Calculated properties

crystal  space group  functional  result
Ta4AuC3  P63/mmc  r2SCAN meta-GGA  intensity reflection coefficient at 450 nm 55 %; intensity reflection coefficient at 550 nm 56 %; intensity reflection coefficient at 633 nm 55 %; intensity reflection coefficient at 650 nm 56 %
Li3CrO4Cl  P4/nmm  r2SCAN meta-GGA  formation enthalpy -2.11 eV per atom
KCdBr2Cl  P2_1/m, monoclinic  r2SCAN+rVV10  electron DOS effective mass 0.40 m₀; Nc at 300 K 6.4e+18 cm⁻³; energy distance from the lowest conduction band to the next 0.74 eV; hole mass 5.1 m₀; hole DOS mass mdh 7.0 m₀; effective density of states at the valence band edge at 300 K 4.6e+20 cm⁻³
anti-Th3P4-type Nd4Bi3  -  r2SCAN+rVV10  free-carrier plasma frequency 1.49 eV; r.m.s. Fermi speed 1.81 ×10⁵ m/s; ρλ 46.6 ×10⁻¹⁶ Ω m²; current spin polarization 28 %